With CCSD(T)//ωB97X-D3(BJ), we obtain for the gas-phase dissociative ionization e⁻ + SiBr(OMe)3 → SiBr(OMe)2 + OCH3⁺ (rearranged) + 2 e⁻ (remark: not checked against measurements) a 0 K thermochemical threshold energy of 12.43 eV.
With CCSD(T)//ωB97X-D3(BJ), we obtain for the gas-phase dissociative ionization e⁻ + NbF4(NHMe) → NbF3(NHMe) + F⁺ + 2 e⁻ (remark: not checked against measurements) a 0 K thermochemical threshold energy of 22.78 eV.
Calculations on an ordered monolayer of the alcohol C12H26O (R-OH → RO* + ½ H2, R = dodecyl) on bare RuAl(110) (3.19 molecules per nm², 2 per cell) with r2SCAN+rVV10 on rev-vdW-DF2 geometries (remark: this kind of calculation missed its lab check; r2SCAN+rVV10's magnetism here may be an artefact; such changes were mostly too negative) yield a ΔΦ of -1.69 eV.
Calculations on a vacancy–lanthanum defect pair (V_O–La_Hf) in ferroelectric orthorhombic HfO₂ (charge 0, spin 1/2, on the O site with 3 Hf at a mean 2.10 Å, about C1 symmetry, nucleus: Hf with 6 O at 2.03 to 2.21 Å, 3.57 Å from the atom with the most spin) with PBEsol on HSE06 geometries (remark: the electron may be partly the host's own) yield a Voronoi atomic spin population ρ of 0.165 electrons.
With PBE0-D3(BJ)//ωB97X-D3(BJ), we obtain for the gas-phase dissociative ionization e⁻ + Ru(acac)2(cod) → Ru(acac)(cod)⁺ + acac + 2 e⁻ (acac: acetylacetonato, cod: 1,5-cyclooctadiene) (remark: not checked against measurements) a 0 K thermochemical threshold energy of 9.11 eV.
Calculations on one He atom in amorphous Sc2O3 (at one cell's lowest site, centred 2.48 Å from the nearest atom of the undisturbed glass, closest contact He to Sc 2.49 Å) with r2SCAN on r2SCAN+rVV10 geometries (remark: not checked against measurements; a learned potential made the glass) yield an energy of solution from the gas phase (negative if energetically favourable) of 0.29 eV.
With harmonic transition-state theory on optB88-vdW//rev-vdW-DF2, we obtain for decomposition of Si₃H₈* to SiH₃SiH₂* + SiH₃* on t-WSi₂(112) with Si termination and a precoverage of 14.5 F/nm² (in-plane cell area 1.24 nm²) (remark: the same calculation in rev-vdW-DF2 missed its lab check on clean surfaces' barriers; the layer has a lower arrangement that the search missed; the surface itself rearranges; counts from the reactant's rearranged layer; may include a further rebuilding of the surface; a lower path may have been missed; only an estimate, as no saddle converged) a log10 of the reactive sticking coefficient at 300 °C, neglecting site blocking by the layer of -24.4.
With rev-vdW-DF2//r2SCAN+rVV10, we obtain for the reaction PbI* + F* → Pb vacancy + PbFI(g) at a top Pb atom (originally bonded to 7 F) on β-PbF₂ (111) facet (surface area of 1.35 nm² per cell) (remark: not checked against measurements; may include a rearrangement of the surface; the vacancy's form may be peculiar to r2SCAN+rVV10) a desorption energy of the etching product of 2.88 eV.